Computed values

According to revPBE, a neutral vacancy on the Ge sublattice (V$_{Ge}$) in Si$_4$GeC$_3$ in P$\bar{4}$3m, no. 215 (32-atom cell, from the pure elements) (remark: doubtful: it includes the strain energy of another functional's geometry) has a formation energy E$_f$ of 0.37 eV. According to PW91, a neutral In-on-Al antisite (In$_{Al}$) (site 1 of 2) in InAlAsBi in Pm, no. 6 (32-atom cell, from the pure elements) (remark: doubtful: it includes the strain energy of another functional's geometry) has a formation energy E$_f$ of 0.31 eV. According to MACE-MPA-0+D3(BJ) (machine-learned potential), the neutral Bi self-interstitial (Bi$_{i}$) in beta-bismuth monoiodide (24-atom cell, Bi-rich) has a formation energy E$_f$ of 0.96 eV. According to r²SCAN, a neutral vacancy on the Te sublattice (V$_{Te}$) (6-fold site) in a sheet of GeIn$_2$Te$_4$ (28-atom cell, from the pure elements) (remark: doubtful: the cell's symmetry or starting geometry may have kept it from a lower structure) has a formation energy E$_f$ of 1.24 eV. According to PET-OMat-S (machine-learned potential), a neutral vacancy on the Se sublattice (V$_{Se}$) in sulvanite-type copper tantalum selenide in P$\bar{4}$3m, no. 215 (32-atom cell, from the pure elements) has a formation energy E$_f$ of 3.66 eV. According to PET-OMAD-S (machine-learned potential), a neutral Si-on-W antisite in TaWSi4 in Cmmm (36-atom cell, from the pure elements) has a formation energy E$_f$ of 3.38 eV. At the r²SCAN level, a neutral vacancy on the Ir sublattice (V$_{Ir}$) in Cu3Au-type Ir$_3$Hf (32-atom cell, Hf-rich) shows a formation energy E$_f$ of 1.89 eV. According to MACE-MPA-0 (machine-learned potential), a neutral As-on-In antisite (As$_{In}$) in AlInPAs in R3m, no. 160 (28-atom cell, from the pure elements) has a formation energy E$_f$ of 1.58 eV. At the GGA-PBE level, a neutral Li-on-In antisite (next to 4 Ag, 3 In and 7 Li) in Li2AgIn2 in R3m (35-atom cell, from the pure elements) shows a formation energy E$_f$ of -0.36 eV. At the r2SCAN+rVV10 level, a neutral H interstitial in AlTaO4 in Pbcn (48-atom cell, from the pure elements) (remark: doubtful: it includes the strain energy of another functional's geometry) shows a formation energy E$_f$ of 1.55 eV. At the MACE-MPA-0 (machine-learned potential) level, a neutral Al-on-Ga antisite (Al$_{Ga}$) (site 1 of 3) in gallium aluminum oxide (Ga$_3$AlO$_6$) in Cm, no. 8 (30-atom cell, from the pure elements) shows a formation energy E$_f$ of -2.84 eV. According to r²SCAN, a neutral Al vacancy (site 2 of 3) in GaAl5P2As4 in Cm (36-atom cell, from the pure elements) (remark: doubtful: it includes the strain energy of another functional's geometry) has a formation energy E$_f$ of 5.08 eV.